Calculated properties

Within HSE06 hybrid DFT, a neutral Nb vacancy defect in Fe₉Nb₂Zr (R3̄m) (supercell of 36 atoms) is found to have a net spin moment of the cell of 56.74 μB and a largest spin moment on one atom of 2.776 μB.
A neutral Se vacancy defect (next to 4 Pb and 2 Sn) in Sn₂Pb₂MgSe₅ (Imm2) (supercell of 30 atoms) was studied in HISS+SOC, where its calculated widest gap near the Fermi level equals 0.433 eV and its calculated gap between filled and empty levels equals 0.433 eV.
Within HSE06 hybrid DFT, a neutral I-on-Pd antisite in Rb2PdI6 (I4/m) (36-atom cell, from the pure elements) (remark: doubtful: it includes the strain energy of another functional's geometry) is found to have a formation energy of 2.41 eV.
A (100) film of GaVHf (≈9-Å-thick layer, indices in the ordered crystal's lattice basis) was studied in HSE12s, where its density of states within about 0.2 eV of the Fermi level equals 0.693 states/eV per atom.
SrGeOSe₂ (100) (P2₁2₁2₁) (thickness t = 7.0 Å) was studied in r2SCAN meta-GGA, where its calculated band gap equals 2.77 eV. In experiments on bulk SrGeOSe2 (orthorhombic, P212121), the band gap is 3.16 eV.
Within PET-OMat-S (machine-learned potential), Ga₃PAs₂ (Pm) is found to have a formation energy of -0.35 eV/atom.
Within HSE06 hybrid DFT, a neutral Si-on-Ge antisite in Zn₂GeSiN₄ (Pm) (supercell of 32 atoms) is found to have a calculated widest gap near the Fermi level of 2.234 eV and a calculated gap between filled and empty levels of 2.234 eV.
Within DFT-LDA, CrGeO₄ (I4₁md) is found to have a volume of 9.1 Å³/atom.
As at the Sb position (next to 3 Se and 3 Te) in Sb₂Se₂Te (R3m) (1 of 14 replaced) was studied in PET-MAD-S 1.6+D3(BJ) (machine-learned potential), where its substitution energy equals 0.41 eV.
Lu at the La position (site 2 of 2) in Pt₂La₃Ge₄ (C2/m) (11.1% Lu-doped) was studied in r2SCAN+SOC, where its density of states within about 0.4 eV of the Fermi level equals 0.469 states/eV per atom.
V₂Ti₃N₄ (001) (C2/m) (thickness t = 12.4 Å) was studied in r2SCAN meta-GGA, where its density of states within about 0.2 eV of the Fermi level equals 0.581 states/eV per atom.
Within HSE06 hybrid DFT, Rb₄OBr₂ (I4/mmm) is found to have a calculated band gap of 1.73 eV.